| Crystal | System | Method | Remark | Result |
|---|---|---|---|---|
| a-SiO$_{2}$ (4.1 OH/nm²) | O atom (in C3H9OSi; bonded to C and Si; accepting an H bond from O) of the adsorbed product of the step O-H* + SiMe3(OMe) → O-SiMe2(OMe)* + CH4, adsorbed at an areal density of 0.69/nm² | PBEsol ΔSCF on r²SCAN+rVV10 geometries | its lab check passed, but had no case like this; one small patch, and a learned potential made the glass; the surface is metastable, as it has a lower form; the product may have lower forms | O 1s XPS binding energy referred to the vacuum level of the surface before adsorption and calibrated to a single measured peak 538.33 eV; O 1s chemical shift referenced to the substrate's own O 1s line 0.17 eV |
| bare (0001) surface of α-Al$_{2}$O$_{3}$ | surface O atom (bonded to 3 Al, and to Al of the adsorbate; level with the adsorbate-free surface's top heavy atom; one of 3 alike) beside reacted AlEt3 (split into C2H5Al (on O) and 2 × C2H5 (on Al)), adsorbed at an areal density of 0.73/nm² | r²SCAN ΔSCF on r²SCAN+rVV10 geometries | its lab check passed, but had no case like this; other products may be lower | O 1s XPS binding energy referred to the vacuum level of the surface before adsorption and calibrated to a single measured peak 536.05 eV; O 1s chemical shift referenced to the substrate's own O 1s line 0.71 eV; initial-state part of BE(O 1s) − BE(substrate O 1s) 0.65 eV; final-state contribution to the O 1s core-level shift relative to the substrate peak 0.06 eV |
| pristine monoclinic HfO$_{2}$($\bar{1}$11) | O atom (bonded to H and C, and to Hf of the surface; donating an H bond to O) of intact adsorbed acetylacetone (enol), adsorbed at an areal density of 0.76/nm² | HSE06 ΔSCF on r²SCAN+rVV10 geometries | its lab check passed, but had no case like this; at best metastable, as a reacted form is lower | O 1s XPS binding energy referred to the vacuum level of the surface before adsorption and calibrated to a single measured peak 538.02 eV; O 1s chemical shift referenced to the substrate's own O 1s line 2.54 eV |